| Crystal | Space group | Functional | Heat of formation [eV atom⁻¹] |
|---|---|---|---|
| gallium(I) iodide | Pnma | r2SCAN+rVV10 | -0.3 |
| LaMnPt | Pnma | GGA-PBEsol | -0.4 |